Computed values

With DFT-HSE06, we obtain for the neutral point defect V_In (site 7 of 8) in In₈N₅As₃ [P3m1] (cell size N_atoms = 48) (remark: doubtful) a DOS within ~0.4 eV of EF of 0.098 states/eV per atom.
With optPBE-vdW, we obtain for Sr3LaPd4 [P4/mmm] a DOS within ~0.4 eV of EF of 0.378 states/eV per atom.
Calculations on the point defect Bi_Sb in Y₂SbTe [P4/mmm] (1 out of 8) with DFT-r2SCAN (remark: doubtful) yield a DOS within ~0.4 eV of EF of 0.360 states/eV per atom.
Calculations on ordered Sn₀.₅Ge₂.₅C [Cm] with DFT-PBEsol (remark: doubtful: it relaxed to a cell whose proportions differ from the given one's by over 8%) yield a DOS within ~0.4 eV of EF of 0.076 states/eV per atom.
With DFT-PBEsol, we obtain for the point defect P_Se in Cr₂AuSe₄ [Fd3̄m] (doped with 6.25% phosphorus) a DOS within ~0.4 eV of EF of 0.406 states/eV per atom, an electron spin polarization in an energy window around EF of 56.31 %, a total magnetic moment per cell of 20.53 Bohr magnetons and a maximum local spin moment of 2.747 Bohr magnetons.
With SOGGA, we obtain for the point defect Sc_Ti (next to 12 Nb and 2 Ti) in Ti₃Nb₁₃ [Amm2] (1 out of 6) a DOS within ~0.4 eV of EF of 1.482 states/eV per atom.
With DFT-PBEsol, we obtain for SrCd₆Ag₄ [P6̄m2] a DOS within ~0.4 eV of EF of 0.405 states/eV per atom and a highest zone-center phonon frequency of the computed cell of 153.3 cm-1.
Calculations on the point defect Cd_Zn in ZnInGa₃ [P1] (1 out of 5) with r2SCAN+SOC yield a DOS within ~0.4 eV of EF of 0.333 states/eV per atom.